First-principles data

RPBE run on RhKP (#129), compare: mixture finished: volume calculated with the RPBE functional = 28.58 A^3/atom, energy of formation E_f at the RPBE level = -0.620 eV atom⁻¹